Simulation summary

Task: estimate the HSE result for the point defect Al_Hf in HfZrO4 (HZO) (Cmmm) (remark: this charge state isn't settled).
Answer: distance between Al and its nearest neighbor O in the +3 charge state 1.72 Å, off-centre displacement of the Al atom at charge +3 0.57 Å, distance between Al and its nearest neighbor O in the +2 charge state 1.79 Å, off-centre displacement of the Al atom at charge +2 0.35 Å, distance between Al and its nearest neighbor O in the +1 charge state 1.82 Å and off-centre displacement of the Al atom at charge +1 0.29 Å

Q: What does HSE give for Al on Y's site in cubic Y2O3 (Ia-3) (on the 8a site with 6 O neighbours at a mean 2.28 Å) (remark: this charge state isn't settled)?
A: The distance between Al and its nearest neighbor O in the 0 charge state is 2.04 Å, the off-centre displacement of the Al atom at charge 0 is 0.01 Å, the distance between Al and its nearest neighbor O in the -1 charge state is 1.95 Å, the off-centre displacement of the Al atom at charge -1 is 0.03 Å, the distance between Al and its nearest neighbor O in the -2 charge state is 1.84 Å and the off-centre displacement of the Al atom at charge -2 is 1.27 Å.

Q: What does HSE give for the point defect Al_Ti in tetragonal perovskite barium titanate (remark: the perfect host is probably unstable at 0 K)?
A: The distance between Al and its nearest neighbor O in the +1 charge state is 1.80 Å, the off-centre displacement of the Al atom at charge +1 is 0.49 Å, the distance between Al and its nearest neighbor O in the -1 charge state is 1.88 Å and the off-centre displacement of the Al atom at charge -1 is 0.02 Å.

Task: estimate the r²SCAN result for Al on Ga's site in β-Ga2O3 (C2/m) (on the 4i site with 4 O neighbours at a mean 1.85 Å) (remark: this charge state isn't settled).
Answer: distance between Al and its nearest neighbor O in the +1 charge state 1.74 Å and off-centre displacement of the Al atom at charge +1 0.16 Å

Q: What does HSE give for the point defect Al_i in tetragonal zirconia?
A: The distance between Al and its nearest neighbor O in the +3 charge state is 1.84 Å and the distance between Al and its nearest neighbor O in the +1 charge state is 1.80 Å.

Q: What does HSE give for the point defect Al_i in ζ-niobium pentoxide (remark: this charge state isn't settled)?
A: The distance between Al and its nearest neighbor O in the +3 charge state is 1.86 Å and the distance between Al and its nearest neighbor O in the +2 charge state is 1.85 Å.

Q: What does r²SCAN give for the point defect Al_In in ZnInGaO4 (indium gallium zinc oxide) (R3m) (remark: this charge state isn't settled)?
A: The distance between Al and its nearest neighbor O in the 0 charge state is 1.97 Å and the off-centre displacement of the Al atom at charge 0 is 0.02 Å.

Task: estimate the DD-RSH-CAM result for the point defect Al_Zn in B4 zinc oxide.
Answer: distance between Al and its nearest neighbor O in the +1 charge state 1.78 Å and off-centre displacement of the Al atom at charge +1 0.01 Å